Calculated properties

| compound | symmetry | theory | bulk elastic modulus [GPa] |
|---|---|---|---|
| SnSi5 | C2/m, No. 12 | GFN1-xTB (tight binding) | 82 |